Task: estimate the r2SCAN+rVV10 shifted to the HSE06 gap result for rhombohedral TlInAl2Cl8 in R-3.
Answer: photon energy hν at the 1 per micron onset of direct absorption 5.20 eV, calculated excess of the optical onset over the energy gap 0.13 eV, photon energy hν at the 10 per micron onset of direct absorption 5.24 eV, 589 nm absorption coefficient due to k-conserving transitions 0.00 per μm and ideal PCE at 0.5 μm absorber thickness (direct transitions only) 0.0 %

Q: What does r2SCAN give for orthorhombic Ag2Au3Sn in Cmmm?
A: The volume-specific absorption cross-section σ_abs/V of a small sphere in H₂O (400–700 nm) is 20 μm²/μm³ and the volume-specific absorption cross-section σ_abs/V of a small sphere in H₂O (700–1350 nm) is 2.6 μm²/μm³.

Q: What does r2SCAN give for ScAu4ZnAl2 in R-3m?
A: The density of electronic states at εF is 0.38 per eV per atom.

Task: estimate the r2SCAN result for tetragonal La2Ni3ZnP4 in P-4m2.
Answer: L* (CIELAB colour) 73, a* 1, color parameter b* 0.00 and CIE 1976 a,b chroma 1

Task: estimate the r2SCAN result for orthorhombic Pd2ZrSi in Cmcm.
Answer: plasma frequency ωp 3.70 eV, Fermi-surface rms average of vF 3.75 ×10⁵ m/s, interconnect figure of merit ρλ 14.7 ×10⁻¹⁶ Ω m², minimum unscreened plasma frequency 3.06 eV, maximum plasma energy ħω_p 4.07 eV and best-axis ρλ 13.0 ×10⁻¹⁶ Ω m²

Task: estimate the r2SCAN result for LiTaOsSi in F-43m.
Answer: electron density-of-states effective mass 0.70 m_0, conduction-band effective DOS at 300 K 1.5e+19 cm^-3, energy difference between the first and second conduction bands 1.76 eV, hole mass 0.53 m_0, valence band DOS mass 2.1 m_0 and hole effective density of states (Nv) at 300 K 7.9e+19 cm^-3

Q: What does r2SCAN give for Pb2AuNpO8 in C2/m?
A: The minimum Np–O interatomic distance is 1.86 angstrom, the minimum Au–O interatomic distance is 1.99 angstrom and the minimum Pb–O interatomic distance is 2.22 angstrom.

Q: What does r2SCAN+rVV10 give for monoclinic Rb2ReI2Cl4 in C2/m?
A: The EFG Vzz (Cl) is 14.0 ×10²¹ V/m², the η of the EFG at Cl is 0.03, the absolute value of eQV_zz/h at the chlorine nucleus is 27.7 MHz and the highest pure quadrupole resonance frequency of chlorine is 13.9 MHz.

Q: What does r2SCAN give for La3Rh8Pt in R-3m?
A: The crystallographic density Dx is 10.9 g/cm3.

Q: What does HSE06 give for triclinic VCl3 (vanadium(III) chloride) in P-1?
A: The size of the largest magnetic moment inside any vanadium atomic sphere is 1.74 Bohr magnetons.

Q: What does r2SCAN give for orthorhombic Y6IrCu5 in Cmmm?
A: The V/N is 20.6 Å3/atom.

Q: What does r2SCAN give for tetragonal Ti2Ir5ZnB2 in P4/mbm?
A: The number of electrons in occupied 2p states per B atom is 2.7 and the centre of gravity of the occupied B 2p states with respect to the Fermi energy is -5.98 eV.

Task: estimate the r2SCAN+U result for trigonal Ba2Mo2F11 in P3_2.
Answer: electron density-of-states effective mass 18 m_0, conduction-band effective DOS at 300 K 1.9e+21 cm^-3, energy separation to the next conduction band of the same spin 0.00 eV, separation between Ec↑ and Ec↓ 1.10 eV, valence band DOS mass 16 m_0 and hole effective density of states (Nv) at 300 K 1.5e+21 cm^-3

Q: What does r2SCAN give for tetragonal Zr2Ni2Pd2InAl in P-4m2?
A: The product of resistivity and electron mean free path along the least favourable axis is 13.1 ×10⁻¹⁶ Ω m².

Q: What does r2SCAN+rVV10 give for monoclinic Ba2Ag2ThSe5 in C2/m?
A: The energy above the ground-state hull is 0.0 meV per atom, the E_coh per atom is 4.71 eV atom⁻¹, the crystallographic density Dx is 6.51 g/cm3 and the formation energy with SOC is -1.646 eV atom⁻¹.

Task: estimate the r2SCAN result for orthorhombic Ta3Cr in Immm.
Answer: mean Bader basin volume V_Bader of Ta 17.3 Å³ and mean Bader basin volume V_Bader of Cr 13.8 Å³

Task: estimate the r2SCAN result for orthorhombic Au2Sb in Cmcm.
Answer: shortest Au–Au distance 2.84 angstrom and minimum Au–Sb interatomic distance 2.84 angstrom

Q: What does r2SCAN give for orthorhombic MgRuPtGa in Pmmm?
A: The ε″ (interband, 0.5 eV) is 22, the ε″ (interband, 0.75 eV) is 25, the ε″ (interband, 1 eV) is 25, the ε″ (interband, 1.25 eV) is 19, the ε″ (interband, 1.5 eV) is 18 and the ε″ (interband, 2 eV) is 20.

Q: What does r2SCAN give for monoclinic V5Se2S2 in C2/m?
A: The EFG Vzz (Se) is 4.16 ×10²¹ V/m², the η of the EFG at Se is 0.89, the EFG Vzz (S) is 1.03 ×10²¹ V/m², the η of the EFG at S is 0.25, the absolute value of eQV_zz/h at the sulfur nucleus is 1.73 MHz and the highest pure quadrupole resonance frequency of sulfur is 0.872 MHz.

Task: estimate the r2SCAN+rVV10 result for orthorhombic CaLaCuSe3 in Pnma.
Answer: normalized first moment of the occupied Se 4p projected density of states about the VBM -2.89 eV

Q: What does r2SCAN give for monoclinic Ba2Pd6AuSb in C2/m?
A: The number of electrons in occupied 5s states per Sb atom is 1.6, the centre of gravity of the occupied Sb 5s states with respect to the Fermi energy is -10.18 eV, the number of electrons in occupied 5p states per Sb atom is 3.5 and the centre of gravity of the occupied Sb 5p states with respect to the Fermi energy is -3.65 eV.

Task: estimate the r2SCAN result for orthorhombic Sc6Co5Zn in Immm.
Answer: minimum Sc–Co interatomic distance 2.70 angstrom and minimum Sc–Zn interatomic distance 2.82 angstrom

Q: What does r2SCAN+SOC give for orthorhombic CdSnP14 in Pnma?
A: The spin splitting of the valence band is 0.00 meV, the spin-splitting parameter α of the valence band is 0.00 eV Å, the SOC-induced conduction-band spin splitting is 0.00 meV and the conduction-band spin-splitting constant α is 0.00 eV Å.

Task: estimate the r2SCAN result for rhombohedral PbMgO3 in R3c.
Answer: EFG Vzz (Pb) 13.8 ×10²¹ V/m², η of the EFG at Pb 0.00, EFG Vzz (Mg) 0.42 ×10²¹ V/m², η of the EFG at Mg 0.00, absolute value of eQV_zz/h at the magnesium nucleus 2.04 MHz and highest pure quadrupole resonance frequency of magnesium 0.612 MHz